Calculated properties

* CaNiN (No. 131): r2SCAN+rVV10 E_form -0.79 eV/atom
* K2Sr2Ir2O9 (No. 164): r²SCAN largest atom-resolved magnetic moment 0.96 μ_B, volume magnetization μ0M 0.00 T, energy by which FM order is favored over the best competing order -147.7 meV per magnetic atom
* Na2MnCl4 (No. 55), double counting: following, kelvin: 600: PBEsol+DMFT at 600 K, paramagnetic paramagnetic DFT+DMFT gap 5.2 eV, largest long-time local moment (z component, paramagnetic DMFT) 4.9 μ_B, max. local √⟨m_z²⟩ (DMFT) 4.88 μ_B
* FrCs2AgAt4 (No. 121): r2SCAN+rVV10 computed electronic band gap 2.74 eV
* Cs2NaFe3O6 (No. 5): the learned potential PET-OMATPES (at r2SCAN's structures) energy of formation ΔEf from a machine-learned interatomic potential -1.685 eV/atom, MLIP-predicted E(compound) − E(mixture of competing compositions) 24 meV atom⁻¹, P_MLIP (DFT cell) 3.3 GPa
* Ca6GaSiN2 (No. 225): r²SCAN largest atom-resolved magnetic moment 0.77 μ_B, volume magnetization μ0M 0.00 T, energy by which FM order is favored over the best competing order -125.3 meV per magnetic atom
* K2VO(P2O7) (P4bm): r²SCAN (remark: the magnetic order is undecided) largest atom-resolved magnetic moment 0.70 μ_B, volume magnetization μ0M 0.00 T, energy by which FM order is favored over the best competing order -1 meV per magnetic atom
* Ac2MgO4 (No. 139): HSE E_form -3.09 eV/atom
* NiPd (No. 129), u: 4.0, double counting: fixed, kelvin: 600: PBEsol+DMFT at 600 K with U = 4 eV and a fixed double counting smaller of the magnetic-ion shares of the valence and conduction band edge states in DMFT, taken as 0 when no gap exists or a wide band sets it 0.0 %
* BaMg2IrH8 (P-3m1): r²SCAN mass density 4.77 g/cm3, decomposition energy ΔEd (compound minus competing phases) 38 meV atom⁻¹, crystal binding energy relative to isolated atoms 3.07 eV/atom, N(EF) 0.14 per eV per atom
* 4H-CdI2: r2SCAN+D4 E_form -0.72 eV/atom [expt.: CdI2 (α (C6), P-3m1): formation enthalpy -200.7 kJ/mol (298 K)]
* Pd3Pb2S2 (No. 59): r²SCAN total magnetic moment per atom 0.00 μ_B/atom
* Rb4Cu5O10 (Fmmm): r²SCAN mean atomic volume 17.1 Å^3/atom
* GdRuPO (P4/nmm): GGA-PBE total magnetic moment per atom 0.00 μ_B/atom
* IrBe2 (No. 129): r²SCAN mean atomic volume 10.0 Å^3/atom
* Cu2MgS2 (No. 164): HSE E_form -0.78 eV/atom
* Ti2RuCu (Fm-3m): r²SCAN total magnetic moment per atom 0.00 μ_B/atom
* Os3Be7B7 (No. 8): r²SCAN E_form -0.09 eV/atom
* KNiAs (No. 62): r²SCAN mean atomic volume 25.3 Å^3/atom
* IrCu3H6 (No. 167): r²SCAN E_form 0.09 eV/atom
* PdAg2S (No. 63): r²SCAN total magnetic moment per atom 0.00 μ_B/atom
* LaFe2As2 (No. 139), double counting: fixed, kelvin: 600: PBEsol+DMFT at 600 K with a fixed double counting, paramagnetic gap in the paramagnetic DMFT spectral function 0.0 eV, correlation-induced mass enhancement calculated with DMFT 2.6, Sommerfeld parameter γ per f.u. in dynamical mean-field theory (DMFT) 40.7 mJ/(mol K²), largest long-time local moment (z component, paramagnetic DMFT) 1.4 μ_B, max. local √⟨m_z²⟩ (DMFT) 2.19 μ_B [expt.: LaFe2As2 (ThCr2Si2 type, I4/mmm): band gap 0 eV (a metal, no gap)]
* LaPdAsO6 (No. 149): r2SCAN+rVV10 total magnetic moment per atom 0.00 μ_B/atom
* BaRuP (No. 198): r2SCAN+rVV10 total magnetic moment per atom 0.00 μ_B/atom